DFT results

formula & symmetry & method & calculated photodiode E_g [eV] \\
\hline
orthorhombic Ca5VN5 & Pbcm, no. 57 & HSE06, without spin-orbit coupling & 2.79 \\